DFT results

| Crystal | Space group | Case | Method | Average volume per atom [Å^3/atom] |
|---|---|---|---|---|
| rhombohedral ordered Cd0.5Zn0.5Se0.5Te0.5 | #160 | biaxial ε∥ = +1.6%, (0001) plane | Stillinger-Weber (force field) | 28.7 |